With rev-vdW-DF2 on r2SCAN+rVV10 geometries, we obtain for the reaction Si-O + NH3 → Si-NH2 + H-O of one molecule with one Si-O bond in methylated silica glass (SiCOH) with three Si atoms for every two methyl groups (simulation cell Si$_{27}$C$_{18}$O$_{45}$H$_{54}$) (attack on Si bonded to 3 O and 1 C, cleaving one 1.64 Å bond to O that bridges 2 Si at 130°, site chosen for low TS energy) (remark: not checked against measurements; the glass is a bond-switching model) a ΔE(free molecule + empty glass → pre-reaction complex) of -0.14 eV. Calculations on the reaction Si-O + HF → Si-F + H-O of one molecule with one Si-O bond in SiO$_2$ in a low-density amorphous state (one scissile bond of 1.62 Å selected for a low-lying transition state, with 4 O around the target Si and 2 Si around the leaving O, whose other bond is at 129° to it) with PBE0-D3(BJ) on r2SCAN+rVV10 geometries (remark: not checked against measurements; the glass is a bond-switching model) yield a ΔE(free molecule + empty glass → pre-reaction complex) of -0.32 eV. Calculations on the reaction Si-H + H2 → Si-H + H2 of one molecule with one Si-H bond in a-SiCN:H with 39 at.% H (modeled as Si$_{36}$N$_{22}$C$_{28}$H$_{54}$) (at one 1.46 Å Si–H bond selected for a low product energy, attacked Si coordinated by 1 H and 3 N, leaving H by 1 Si) with r2SCAN+rVV10 (remark: not checked against measurements; the glass is a bond-switching model) yield a ΔE(free molecule + empty glass → pre-reaction complex) of -0.02 eV. Calculations on the reaction Si-F + NH3 → Si-NH2 + HF of one molecule with one Si-F bond in FSG (SiOF) with 7 at.% F (modeled as Si$_{36}$F$_8$O$_{68}$) (for one representative 1.58 Å bond, attacked Si with Si–F 1.58 Å and Si–O 1.60, 1.61 and 1.61 Å, leaving F bonded to 1 Si) with r2SCAN+rVV10 (remark: not checked against measurements; the glass is a bond-switching model) yield a ΔE(free molecule + empty glass → pre-reaction complex) of -0.41 eV. Calculations on the reaction Si-O + H2 → Si-H + H-O of one molecule with one Si-O bond in Si$_{28}$B$_6$P$_4$O$_{75}$ model of BPSG with three B and two P for every 14 Si (one representative site, d(Si–O) = 1.61 Å, ∠Si–O–Si = 137°, attacked Si bound to 4 O, leaving O to 2 Si) with rev-vdW-DF2 on r2SCAN+rVV10 geometries (remark: not checked against measurements; the glass is a bond-switching model) yield a ΔE(free molecule + empty glass → pre-reaction complex) of 0.04 eV. Calculations on the reaction Si-N + H2 → Si-H + H-N of one molecule with one Si-N bond in SiOCN (amorphous, 11 at% H, model formula Si$_{40}$O$_{40}$N$_{18}$C$_{10}$H$_{14}$) (for cleavage of one typical 1.77 Å bond between the Si under attack (bound to 1 O, 2 N, 1 C) and the departing N (bound to 3 Si, at 107° and 122° to that bond)) with PBE0-D3(BJ) on r2SCAN+rVV10 geometries (remark: not checked against measurements; the glass is a bond-switching model) yield a ΔE(free molecule + empty glass → pre-reaction complex) of 1.22 eV. Calculations on the reaction Si-CH3 + HCl → Si-Cl + CH4 of one molecule with one Si-CH3 bond in carbon-doped oxide (SiCOH) with one CH3 per Si (amorphous Si$_{22}$C$_{22}$O$_{33}$H$_{66}$ model) (representative scissile bond of 1.84 Å, attacked Si center bearing 3 O and 1 C, departing C bearing 3 H and 1 Si, angled 109°, 112° and 112° from that bond) with r2SCAN on r2SCAN+rVV10 geometries (remark: not checked against measurements; the glass is a bond-switching model) yield a ΔE(free molecule + empty glass → pre-reaction complex) of -0.28 eV. With r2SCAN on r2SCAN+rVV10 geometries, we obtain for the reaction P=O + NH3 → P(NH2)-OH of one molecule with one P=O bond in P-doped silica glass (PSG, atomic P/Si = 1/8, Si$_{32}$P$_4$O$_{74}$ supercell) (attack on P with 4 O ligands, at one double bond of length 1.45 Å selected for a low TS, its O attached to 1 P) (remark: not checked against measurements; the glass is a bond-switching model; other bonds change too) a ΔE(free molecule + empty glass → pre-reaction complex) of -0.27 eV.